Calculated properties

- intermetallic Ta5Mo [P4/mmm], (110) face, 9.2 Å film: HSE06 computed E_gap 0.00 eV
- TaFeGe [P63mc], (11-20) surface, 4.1 Å film: HSE06 computed E_gap 0.00 eV
- IrSiTe [P21/c], (001) surface, 11.6 Å film: HSE12s computed E_gap 0.00 eV
- intermetallic Au3Ag6In2, thin film exposing the (001) face, about 10 Å thick (on the ordered crystal's own axes): HISS computed E_gap 0.00 eV
- Hf4MoPd [P4/mmm]: HSE06 computed E_gap 0.00 eV
- Pt2Ni2GeTi [P4mm]: HSE06 computed E_gap 0.00 eV
- scandium tantalum niobium carbide Sc3Ta2NbC6, thin film exposing the (010) face, about 14 Å thick ({11-20} on the underlying hexagonal axes), with Y for the outermost Sc: HSE06 computed E_gap 0.00 eV
- intermetallic Ni2AgIn [P-3m1]: HSE06 computed E_gap 0.00 eV